Simulation summary

Task: estimate the DFT-PBEsol result for Au₂Lu (I4/mmm) (cell parameters taken from ScAu₂).
Answer: phonon-limited in-plane resistivity ρ_ab at 300 K 6.614 μΩ-cm, phonon-induced electrical resistivity in the c direction at 300 K 6.459 μΩ-cm, λ_e-ph 0.147 and electronic MFP λ_e (T = 300 K) 23.67 nm

Task: estimate the DFT-PBEsol result for delta-WC (+2.4% strain along [0001], no Poisson relaxation).
Answer: phonon-limited in-plane resistivity ρ_ab at 300 K 14.07 μΩ-cm, phonon-induced electrical resistivity in the c direction at 300 K 9.474 μΩ-cm, λ_e-ph 0.132 and electronic MFP λ_e (T = 300 K) 26.05 nm
In experiments on unstrained WC (P-6m2), the resistivity is 19 μΩ cm and the resistivity is 20 μΩ cm (298 K).

Task: estimate the DFT-r2SCAN result for MoVC (P3m1) (on the lattice of TaVC).
Answer: phonon-limited in-plane resistivity ρ_ab at 300 K 16.90 μΩ-cm, phonon-induced electrical resistivity in the c direction at 300 K 13.20 μΩ-cm, λ_e-ph 0.357 and electronic MFP λ_e (T = 300 K) 6.628 nm

Task: estimate the DFT-r2SCAN result for hcp Ag (P63/mmc) (at 3 GPa).
Answer: phonon-limited in-plane resistivity ρ_ab at 300 K 1.733 μΩ-cm, phonon-induced electrical resistivity in the c direction at 300 K 1.750 μΩ-cm, λ_e-ph 0.136 and electronic MFP λ_e (T = 300 K) 49.93 nm
In the lab, Ag (Fm-3m) at ambient pressure shows a resistivity of 1.59 μΩ cm (bulk), a resistivity of 1.61 μΩ cm (298 K, high purity) and an electron–phonon coupling constant of 0.1 (empirical, from tunnelling, Tc and specific heat).